Computed values

Crystal, Space group, System, Functional, Mean nearest-neighbour distance [Å], out-of-plane distance between the outermost atoms [Å], Average spacing between adjacent layers [Å]
HfSnS4, C2/m, "sheet, 3 layers", PBE+D3(BJ), 2.549, 14.62, 5.837